Simulation summary

pristine Ru(0001), reaction Hf(OtBu)4 → Hf(OtBu)3* + OtBu* (Hf(OtBu)4 = tetrakis(tert-butoxo)hafnium) at a full inhibitor layer of ethanol (bound by EtOH → C2H5O* + ½ H2; 5.7 per nm²), 1.57 nm² slab cell, gas phase at 10 Pa; transition-state theory on r²SCAN+rVV10 (remark: not checked against measurements; from a constrained structure, not a true saddle; the inhibitors move aside, over an unknown barrier; with estimated vibrations); log10 of the first-order pre-exponential factor for reaction of the adsorbed species in s⁻¹ at 250 °C 11.8; log10(k/s⁻¹) from the adsorbed state at 250 °C -21.2
amorphous SiO₂ surface of 4.1 OH/nm² carrying the O-MoOF₃* product of the MoOF₄ step O-H* + MoOF₄ → O-MoOF₃* + HF, reaction MoOF3* + H2 → MoHF3(OH)*, 1.45 nm² slab cell, gas phase at 10 Pa; transition-state theory on r²SCAN+rVV10 (remark: not checked against measurements; one patch of a glass that a learned potential made; the slab has a lower form; with estimated vibrations); log10 of the first-order pre-exponential factor for reaction of the adsorbed species in s⁻¹ at 250 °C 9.6; log10(k/s⁻¹) from the adsorbed state at 250 °C -12.2